Calculated properties

Formula & Space group & System & Method & Remark & Result \\
\hline
cubic gallium arsenide & - & Na_Ga, charge-state-specific ground-state geometry & DD-r2SCAN & the spin is unsure & P_min (q = 0), lowest principal value of the elastic dipole tensor P_ij (P > 0 for expansion) 5.0 eV; P_2 (q = 0), elastic dipole tensor eigenvalue with P_1 ≤ P_2 ≤ P_3 (positive for expansion) 6.1 eV; highest principal component of the elastic dipole tensor, P_max (charge state 0, positive for expansion of the host) 8.3 eV \\
monoclinic hafnium oxide & P21/c, monoclinic & La_Hf–Li_i pair, charge-state-specific ground-state geometry & HSE & not checked against measurements & P_min (q = 0), lowest principal value of the elastic dipole tensor P_ij (P > 0 for expansion) 18.6 eV; P_2 (q = 0), elastic dipole tensor eigenvalue with P_1 ≤ P_2 ≤ P_3 (positive for expansion) 23.8 eV; highest principal component of the elastic dipole tensor, P_max (charge state 0, positive for expansion of the host) 30.2 eV \\
monoclinic zirconia & P21/c, monoclinic & Ca_Zr–Si_Zr pair, charge-state-specific ground-state geometry & DD-r2SCAN & not checked against measurements & algebraically smallest eigenvalue of P_ij, the elastic dipole tensor, in the -2 charge state with E_F at the valence-band edge (positive if the crystal expands) -6.8 eV; middle eigenvalue of the elastic dipole tensor, charge state -2, E_F at the valence band maximum (positive for lattice expansion) 11.8 eV; largest principal elastic dipole component, q = -2, Fermi level referenced to and set at the VBM (positive sign for lattice dilation) 20.4 eV \\
sapphire (alumina) & - & Ga_Al–V_O pair, charge-state-specific ground-state geometry & r²SCAN & not checked against measurements & P_min (q = 0), lowest principal value of the elastic dipole tensor P_ij (P > 0 for expansion) -2.1 eV; P_2 (q = 0), elastic dipole tensor eigenvalue with P_1 ≤ P_2 ≤ P_3 (positive for expansion) 2.6 eV; highest principal component of the elastic dipole tensor, P_max (charge state 0, positive for expansion of the host) 5.8 eV \\
4H-silicon carbide & P63mc, hexagonal & Cl_C–Ga_Si pair, charge-state-specific ground-state geometry & r²SCAN & not checked against measurements & P_min (q = 0), lowest principal value of the elastic dipole tensor P_ij (P > 0 for expansion) 16.6 eV; P_2 (q = 0), elastic dipole tensor eigenvalue with P_1 ≤ P_2 ≤ P_3 (positive for expansion) 22.3 eV; highest principal component of the elastic dipole tensor, P_max (charge state 0, positive for expansion of the host) 27.3 eV \\
c-silicon & - & Bi_Si–Pt_Si pair, charge-state-specific ground-state geometry & DD-r2SCAN & the spin is unsure & algebraically smallest eigenvalue of P_ij, the elastic dipole tensor, in the +1 charge state with E_F at the valence-band edge (positive if the crystal expands) 3.1 eV; middle eigenvalue of the elastic dipole tensor, charge state +1, E_F at the valence band maximum (positive for lattice expansion) 3.1 eV; largest principal elastic dipole component, q = +1, Fermi level referenced to and set at the VBM (positive sign for lattice dilation) 20.2 eV \\